We ran r2SCAN+rVV10 on K₂Sb₂Se₃S [P1] and found that its mean electron mass is 0.45 m_e.